We ran PBEsol + Kubo-Greenwood on Re randomly substituted for Ta in tantalum [Im-3m, no. 229] (mean over directions with stationary atoms, 3.0 defects for every 100 sites of the host lattice) and found that its residual resistivity is 3.6 μΩ cm and its residual resistivity per defect concentration is 1.2 μΩ cm per % of sites.
We ran HSE06 on r²SCAN geometries on an O atom (bonded to 2 In and 2 Zn; 3.55 Å from the defect) at an O vacancy (charge +2; the missing O was bonded to 2 In and 2 Zn; nearest metals In at 2.4 Å, In at 2.4 Å, Zn at 2.5 Å, Zn at 2.5 Å and Zn at 2.8 Å) in indium zinc oxide (amorphous, 1 In per 2 Zn) (remark: such values missed their lab check; a learned potential made the glass; includes a lasting rearrangement of the glass) and found that its quadrupole coupling C_Q of ¹⁷O is -2.35 MHz.
We ran a collision-limit estimate on r²SCAN-D4//PBE0-D3(BJ) on the gas-phase reaction Cr(CO)5(NMe3) → Cr(CO)4(NMe3) + CO (remark: not checked against measurements) and found that its log10 of an upper bound on the high-pressure rate constant in s⁻¹ (200 °C) is 0.5, its log10 of an upper bound on the high-pressure rate constant in s⁻¹ (300 °C) is 3.5 and its log10 of an upper bound on the high-pressure rate constant in s⁻¹ (400 °C) is 5.6.
We ran r²SCAN+rVV10 on r²SCAN geometries on the recoil ejection of Al from the surface of aluminum (110) (clean starting surface, added bromine coverage 6.7 nm⁻²) (kick along the outward normal to Al, 7 Al-Al and 2 Al-Br bonds to the surface, 2.24 Å below the highest atom, 0.90 nm² cell at 0 K) (remark: the same calculation in r2SCAN missed its lab check on differences between elements' cohesive energies) and found that its frozen-atom removal energy (to take neutral Al far away with every atom frozen) is 4.34 eV.
When WOF4 + TiCl4 → WOClF3 + TiCl3F (gas-phase ligand exchange) is calculated with PBE0-D3(BJ) on a saddle from the learned potential OrbMol-v2 (remark: not checked against measurements; DFT didn't confirm this saddle), the transition-state electronic energy relative to the separated reactants (singlet path, step 2 of 2) is -15.4 kJ/mol.
We ran LAK on r²SCAN geometries on Si3Ge (P-4m2) with As on 0.521% of the Si sites (1.9×10²⁰ cm⁻³) (ordered alloy, periodic array of neutral dopants, site beside 2 Si and 2 Ge, at the undoped r2SCAN lattice, site symmetry mm2, no spin-orbit coupling) (remark: not checked against measurements; another form is close in energy, and other methods may prefer it) and found that its Fermi level above the conduction band edge (undoped host with as many electrons in rigid bands) is 0.202 eV and its density of states at the Fermi level (undoped host with as many electrons in rigid bands) is 2.4e+21 per eV per cm³.
We ran r²SCAN-D4//ωB97X-D3(BJ) on the reactant complex (RC) for the insertion reaction HfI4 + SiF2 → Hf(SiF2I)I3 in the gas phase (spin multiplicity 1) (remark: not checked against measurements) and found that its enthalpy at 298 K relative to the separated reactants is -35.6 kJ/mol.
When the reaction Mo(NH2)(PF3)5* → Mo(NH2)(PF3)4* + PF3* on Mo/N-terminated β-Mo2N(001) is calculated with optB88-vdW//rev-vdW-DF2 (remark: the same calculation in rev-vdW-DF2 missed its lab check), the activation barrier from the adsorbed reactant is 0.70 eV.
When Ga on Al's site next to Ga on Al's site in α-Al2O3 [R-3c] (charge -1, spin 1/2, about C1 symmetry, nucleus: O with 2 Al at 1.79 to 1.86 Å and 2 Ga at 1.99 to 2.00 Å, 2.0 Å from the atom with the most spin) is calculated with r²SCAN on HSE06 geometries (remark: this charge is never the stable one; the sign means little, as η is near 1), the quadrupole coupling eQVzz/h of ¹⁷O is -1.82 MHz.
When lithium tantalate [R3c, no. 161] (LiNbO3-type, equibiaxial tensile strain in the (0001) plane, relaxed along the plane normal) is calculated with DFT (r2SCAN) (remark: the structure may change to another form before the highest stress; on a k-mesh that may miss the band edges; past the first instability in r2SCAN), the calculated band gap (at 14.5% biaxial strain) is 3.41 eV, the calculated band gap (at 15% biaxial strain) is 3.38 eV, the calculated band gap (at 16% biaxial strain) is 3.37 eV, the calculated band gap (at 18% biaxial strain) is 3.19 eV, the calculated band gap (at 20% biaxial strain) is 3.05 eV and the calculated band gap (at 22% biaxial strain) is 2.94 eV.
We ran rev-vdW-DF2 on SiFI3 adsorbed on Si-terminated HfSi(210) (axes b < c < a) (remark: an adsorbate has partly split; some starts fell apart, so it may be short-lived) and found that its zero-point energy change on adsorption is -0.02 eV, its net Bader charge on the adsorbate is -0.97 e, its work function change on adsorption (one adsorbate per 1.07 nm²) is 0.73 eV and its highest harmonic wavenumber of the adsorbate is 774 cm-1.
When a surface Hf atom (bonded to 4 O, and to 2 F of the adsorbate; 0.9 Å below the adsorbate-free surface's top heavy atom) beside reacted NF3 (split into N (on O) and 3 × F (on Hf)) on bare monoclinic HfO2(001) (coverage 0.95 per nm²) is calculated with r²SCAN ΔSCF on r²SCAN+rVV10 geometries (remark: its lab check passed, but had no case like this; the surface is metastable, as it has a lower form; its calibration, in a metal, may not carry over; other products may be lower; less sure for a transition metal in a compound), the core-level Hf 4f7/2 binding energy (from the vacuum level of the adsorbate-free surface, calibrated to one measured line) is 22.42 eV.
We ran PBEsol on HSE06 geometries on the Mg–C complex (MgSi–CSi) in beta-silicon nitride (charge -1, spin 1/2, about C1 symmetry, nucleus: Si with 4 N at 1.68 to 1.75 Å, 3.25 Å from the atom with the most spin) (remark: the isotropic part lacks core polarization) and found that its isotropic ²⁹Si hyperfine coupling a is 11.4 MHz and its axial ²⁹Si hyperfine coupling b (A∥ = a + 2b) is -0.68 MHz.
We ran hybrid DFT (HSE06) on interstitial H in amorphous InGaZnO4 (cooled at 270 K/ps) (remark: a learned potential made the glass; not checked against measurements; the RPA puts such levels lower in energy; some of its traps are shallow in r2SCAN, and may ionise in a larger cell) and found that its standard deviation over sites of the transition level (+1/-1) is 0.25 eV.
We ran DFT (r2SCAN) on an excess Fe atom dissolved in methylated organosilicate (SiCOH), one –CH3 per Si (charge 0 e, most stable site in each amorphous cell, cell-averaged) (remark: this method missed its lab check; the glass is a bond-switching model) and found that its distance from Fe to its nearest atom is 1.64 Å.
We ran PBEsol on rescaled r²SCAN geometries on a single N atom inserted into amorphous Mo2C (mean of per-cell values, equilibrium occupation probability of 0.5 for the minimum-energy site, ideal gaseous N2) (remark: not checked against measurements; a most stable site has a host atom moved to another place, and a lower one may have been missed; a cell of the glass isn't fully settled; a learned potential made the glass) and found that its log10 of the gas pressure in bar (25 °C) is -40.8, its log10 of the gas pressure in bar (100 °C) is -30.8 and its log10 of the gas pressure in bar (400 °C) is -13.0.